Simulation summary

At the transition-state theory on HSE06-D3(BJ)//r2SCAN+rVV10 (no better than guessing on published processes) level, the initial uptake of bis(ethylcyclopentadienyl)ruthenium with no inhibitor on amorphous WO3 with 4.1 OH per nm² (a model of tungsten's native oxide) versus methylated amorphous SiO2 (a model of SiOCH), with 2.8 Si-CH3 and 1.4 OH per nm² (gas-phase precursor at a pressure of 10 Pa) (remark: r2SCAN+rVV10 missed its lab check on sticking probabilities; first steps on ideal surfaces, not a film's selectivity; one patch of a glass that a learned potential made; the limits are for a further step that takes 1 s or no time; the slab may have a lower form; this approach missed its lab check on selectivity; uptake on SiOCH may be too high; uptake on oxidised W may be too low) shows a lower bound on log10 of the oxidized W:SiOCH uptake-rate ratio at 150 °C of 10.0 and an upper limit of log10 of the uptake rate on oxidized W over that on SiOCH at 150 °C of 13.4.